[HSE06 with spin-orbit coupling] SiTeS (space group C2/m): difference between the direct and fundamental band gaps (HSE06+SOC) = 0.44 eV, HSE06 band gap reduction due to spin-orbit coupling = -0.01 eV
[HSE06 with spin-orbit coupling] Sr9Sn3O2 (space group P-3m1): difference between the direct and fundamental band gaps (HSE06+SOC) = 0.00 eV, HSE06 band gap reduction due to spin-orbit coupling = 0.12 eV
[HSE06 with spin-orbit coupling] CaIn2S4 (space group Pnma): difference between the direct and fundamental band gaps (HSE06+SOC) = 0.08 eV, HSE06 band gap reduction due to spin-orbit coupling = 0.00 eV
[HSE06 with spin-orbit coupling] HgCd3S4 (space group P-43m): difference between the direct and fundamental band gaps (HSE06+SOC) = 0.00 eV, HSE06 band gap reduction due to spin-orbit coupling = 0.02 eV
[HSE06 with spin-orbit coupling] Cu2HgSiS4 (space group Pmn21): difference between the direct and fundamental band gaps (HSE06+SOC) = 0.00 eV, HSE06 band gap reduction due to spin-orbit coupling = 0.00 eV
[HSE06 with spin-orbit coupling] InGe2SbTe5 (space group P3m1): difference between the direct and fundamental band gaps (HSE06+SOC) = 0.17 eV, HSE06 band gap reduction due to spin-orbit coupling = 0.16 eV
[HSE06 with spin-orbit coupling] AgSbSe (space group Pnma): difference between the direct and fundamental band gaps (HSE06+SOC) = 0.00 eV, HSE06 band gap reduction due to spin-orbit coupling = 0.13 eV
[HSE06 with spin-orbit coupling] PtS2 (space group P-3m1): difference between the direct and fundamental band gaps (HSE06+SOC) = 0.77 eV, HSE06 band gap reduction due to spin-orbit coupling = -0.07 eV
[HSE06 with spin-orbit coupling] BaZn2As2 (space group P-3m1): difference between the direct and fundamental band gaps (HSE06+SOC) = 0.09 eV, HSE06 band gap reduction due to spin-orbit coupling = 0.11 eV
[HSE06 with spin-orbit coupling] Cd4Te2SeS (space group I-4): difference between the direct and fundamental band gaps (HSE06+SOC) = 0.00 eV, HSE06 band gap reduction due to spin-orbit coupling = 0.18 eV
[HSE06 with spin-orbit coupling] Rb2AgNbTe4 (space group Fddd): difference between the direct and fundamental band gaps (HSE06+SOC) = 0.12 eV, HSE06 band gap reduction due to spin-orbit coupling = 0.08 eV
[HSE06 with spin-orbit coupling] BiCuOSe (space group P4/nmm): difference between the direct and fundamental band gaps (HSE06+SOC) = 0.03 eV, HSE06 band gap reduction due to spin-orbit coupling = 0.42 eV
[HSE06 with spin-orbit coupling] Hg2CdTe3 (space group Cc): difference between the direct and fundamental band gaps (HSE06+SOC) = 0.00 eV, HSE06 band gap reduction due to spin-orbit coupling = 0.30 eV
[HSE06 with spin-orbit coupling] Bi4Te5Se (space group Cm): difference between the direct and fundamental band gaps (HSE06+SOC) = 0.07 eV, HSE06 band gap reduction due to spin-orbit coupling = 0.76 eV
[HSE06 with spin-orbit coupling] monteponite (CdO): difference between the direct and fundamental band gaps (HSE06+SOC) = 1.36 eV, HSE06 band gap reduction due to spin-orbit coupling = 0.02 eV
[HSE06 with spin-orbit coupling] Ba2SiTe4 (space group P21/m): difference between the direct and fundamental band gaps (HSE06+SOC) = 0.05 eV, HSE06 band gap reduction due to spin-orbit coupling = 0.17 eV
[HSE06 with spin-orbit coupling] MgHg2CdTe4 (space group I-42m): difference between the direct and fundamental band gaps (HSE06+SOC) = 0.00 eV, HSE06 band gap reduction due to spin-orbit coupling = 0.29 eV
[HSE06 with spin-orbit coupling] Cu2HfTe3 (space group C2/m): difference between the direct and fundamental band gaps (HSE06+SOC) = 0.27 eV, HSE06 band gap reduction due to spin-orbit coupling = 0.14 eV
[HSE06 with spin-orbit coupling] pyrite-type CdO2: difference between the direct and fundamental band gaps (HSE06+SOC) = 0.04 eV, HSE06 band gap reduction due to spin-orbit coupling = 0.01 eV
[HSE06 with spin-orbit coupling] BaSnTeO6 (space group P312): difference between the direct and fundamental band gaps (HSE06+SOC) = 0.07 eV, HSE06 band gap reduction due to spin-orbit coupling = 0.01 eV
[HSE06 with spin-orbit coupling] TeSe (space group P3121): difference between the direct and fundamental band gaps (HSE06+SOC) = 0.02 eV, HSE06 band gap reduction due to spin-orbit coupling = 0.16 eV
[HSE06 with spin-orbit coupling] ScB3O6 (space group C2): difference between the direct and fundamental band gaps (HSE06+SOC) = 0.30 eV, HSE06 band gap reduction due to spin-orbit coupling = 0.00 eV
[HSE06 with spin-orbit coupling] Rb3InBi2 (space group Ibam): difference between the direct and fundamental band gaps (HSE06+SOC) = 0.00 eV, HSE06 band gap reduction due to spin-orbit coupling = 0.50 eV
[HSE06 with spin-orbit coupling] beta-Li3Sb: difference between the direct and fundamental band gaps (HSE06+SOC) = 1.91 eV, HSE06 band gap reduction due to spin-orbit coupling = 0.22 eV